We ran DFT (PBEsol) on La1 Na1 Se4 Sr2 (P2/m) (lattice fixed to that of NaSr$_2$LaS$_4$) (remark: without LO-TO splitting) and found that its ω$_{max}$(Γ) is 212 cm-1.

We ran HSE03 on Al2 Mo1 Ni1 (Fm$\bar{3}$m) (biaxially strained by +3% in the (001) plane) and found that its volume per atom is 13.9 Å³/atom.

We ran MACE-MPA-0 (machine-learned potential) on Sr3Al2Se6 (I4/mmm) and found that its E$_f$ is -1.42 eV atom⁻¹.

Experiment gives CdO (Fm-3m) a formation enthalpy of -61.7 kcal/mol (monteponite, 298 K). When CdO (Fm-3m) is calculated with rVV10, the E$_f$ is -1.19 eV atom⁻¹.

When Al1 Cu3 (R$\bar{3}$m) is calculated with HSE06 hybrid DFT, the computed bandgap energy is 0.00 eV.

We ran r2SCAN meta-GGA on B4 Nb1 Zr1 (Pmma) (2/2 SL) and found that its volume per atom is 9.7 Å³/atom.

We ran rev-vdW-DF2 on In1 Pd1 (P6$_3$/mmc) and found that its lowest zone-center optical phonon frequency (negative if imaginary) is 124.9 cm-1.

We ran r2SCAN meta-GGA on As2 Ga3 N1 (Imm2) and found that its computed bandgap energy is 0.00 eV.

We ran r2SCAN+rVV10 on CaNiCu (Imma) and found that its density of states within about 0.2 eV of the Fermi energy is 0.336 states/eV per atom.

We ran PET-MAD-S 1.6 (machine-learned potential) on Ni3AgAu2In6 (R-3) (+3% biaxial strain in the (0001) plane) and found that its volume per atom is 20.5 Å³/atom.

We ran MACE-MPA-0 (machine-learned potential) on Ca1 N1 O1 Y1 (P4/mmm) and found that its volume per atom is 14.5 Å³/atom.

When Cs1 O4 Rb1 Sc2 (P$\bar{6}$m2) is calculated with DFT (PBEsol), the C$_{13}$ is 37.67 GPa, the C$_{33}$ is 206.6 GPa, the C$_{44}$ is 34.35 GPa, the isotropic Poisson ratio (VRH) is 0.266, the longitudinal wave velocity of the polycrystalline aggregate is 5.927 km/s and the polycrystalline shear wave velocity is 3.348 km/s.

We ran r2SCAN+D4 on Al1 Cl5 Cs2 (I4mm) and found that its volume per atom is 33.7 Å³/atom.

When GeSb (Fm-3m) is calculated with LAK, the density of states within about 0.2 eV of the Fermi energy is 0.475 states/eV per atom.

When Pb2 S1 Se1 Sn2 Te2 (Pm) is calculated with DFT (PBEsol), the computed bandgap energy is 0.00 eV.

We ran r2SCAN meta-GGA on Al1 Ga4 Sb6 Sc1 (P3m1) and found that its mass density is 4.982 g/cc, its average nearest-neighbor distance is 2.675 Å, its a-axis length is 4.366 Å, its cell length c is 21.83 Å and its mean distance d$_{avg}$ of the 4 nearest atoms from the Sb site is 2.694 Å.

We ran CHGNet 0.3.0 (machine-learned potential) on In2 Rh1 Y1 (Cmcm) (biaxially strained by +0.8% in the (100) plane) and found that its volume per atom is 22.3 Å³/atom.

We ran mBEEF on Ca1 Cd1 Sr1 (P4/nmm) and found that its volume per atom is 38.6 Å³/atom.

When Cs2LiSb (F-43m) is calculated with HSE06 hybrid DFT, the lowest zone-center optical phonon frequency (negative if imaginary) is 59.28 cm-1.

When Al2 Mo1 W1 (Pm) is calculated with rSCAN, the density of states within about 0.2 eV of the Fermi energy is 0.475 states/eV per atom.

When Co1 Mn4 Pd1 Ta6 (I4/mmm) is calculated with DFT (PBEsol), the C$_{13}$ is 221.3 GPa, the C$_{33}$ is 290.6 GPa, the C$_{44}$ is 77.53 GPa, the maximum local spin moment is 1.206 μB, the isotropic Poisson ratio (VRH) is 0.371 and the longitudinal wave velocity of the polycrystalline aggregate is 4.852 km/s.

We ran DFT (PBEsol) on Ir1 Se1 Si1 (P2$_1$/c) and found that its lowest zone-center optical phonon frequency (negative if imaginary) is 105.4 cm-1.

When Lu5YO9 (P3m1) is calculated with PET-OMAD-S+D3(BJ) (machine-learned potential) (remark: doubtful: it relaxed to a cell whose proportions differ from the given one's by over 8%; without LO-TO splitting), the ω$_{max}$(Γ) is 519 cm-1.

When Co1 Fe2 Ge1 (C2/m) is calculated with r2SCAN meta-GGA, the density of states within about 0.4 eV of the Fermi energy is 0.647 states/eV per atom, the spin polarisation of the electronic states near the Fermi level is -46.19 % and the maximum local spin moment is 2.893 μB.

When Ba2 S3 Sr1 (P$\bar{3}$m1) is calculated with DFT-LDA, the electron effective mass is 0.43 m_0.

We ran r2SCAN meta-GGA on Mo1 Ru2 Sc3 (P4/mmm) and found that its volume per atom is 17.1 Å³/atom.

When As1 In5 O2 P2 S1 (Pmm2) is calculated with r2SCAN+rVV10 (remark: doubtful: the cell and its end members may not have kept one structure), the excess enthalpy over a mechanical mixture of Pmm2 In$_5$As$_3$SO$_2$ and Pmm2 In$_5$P$_3$SO$_2$ is 0.619 meV per atom.

We ran DFT (PBEsol) on As2 Br1 I1 Zn4 (I$\bar{4}$) and found that its volume per atom is 25.5 Å³/atom.

We ran HSE06 hybrid DFT on Ga1 In3 S3 Te1 (Pm) and found that its computed bandgap energy is 1.82 eV.

When MgLiCuSnS4 (I-4) (+3% biaxial strain in the (001) plane) is calculated with DFT (PBEsol), the lowest zone-center optical phonon frequency (negative if imaginary) is 81.41 cm-1.

When Ir1 Ta1 Zr2 (Cmmm) is calculated with BEEF-vdW, the density of states within about 0.4 eV of the Fermi energy is 0.939 states/eV per atom.

In the lab, TiN (Fm-3m) shows a plasma energy of 7 eV. When titanium mononitride (P$\bar{6}$2m) is calculated with r2SCAN meta-GGA, the density of states within about 0.2 eV of the Fermi energy is 0.848 states/eV per atom, the direction-averaged Drude plasma frequency is 3.630 eV, the in-plane Drude plasma frequency is 2.792 eV, the c-axis Drude plasma frequency is 4.892 eV, the direction-averaged ρλ is 9.674 10⁻¹⁶ Ω m² and the (ρλ)_ab is 15.92 10⁻¹⁶ Ω m².